Computed values

According to G0W0@ωB97X-D3(BJ)//ωB97X-D3(BJ), gaseous C2F5CH=CH2 (name: 3,3,4,4,4-pentafluoro-1-butene) (remark: not checked against measurements) has an ionization energy of occupied level 18, counted from the highest, degenerate levels grouped of 26.6 eV, an ionization energy of occupied level 19, counted from the highest, degenerate levels grouped of 38.5 eV and an ionization energy of occupied level 20, counted from the highest, degenerate levels grouped of 39.8 eV.